| Crystal | System | Method | Remark | Calculated band-centre energy of the second-lowest minority-spin gap-state band, referenced to the VBM [eV] | Calculated E_min − E_VBM of the second-lowest minority-spin in-gap impurity band [eV] | Calculated top of the second-lowest in-gap impurity band (minority spin) vs. VBM [eV] | Filling of the second-lowest minority-spin impurity band in the gap [%] | Tl share of the second-lowest minority-spin impurity band in the gap [%] | Contribution of the neighbors of Tl to the second-lowest minority-spin impurity band in the gap [%] |
|---|---|---|---|---|---|---|---|---|---|
| 3C-SiC:Tl (F-43m, [Tl] = 1.5×10²¹ cm⁻³, 3.12% of C sites) | neutral dopants in a periodic supercell, undoped r2SCAN lattice parameters, without SOC | DFT (r2SCAN) | not checked against measurements | 1.94 | 1.84 | 2.22 | 63 | 30 | 25 |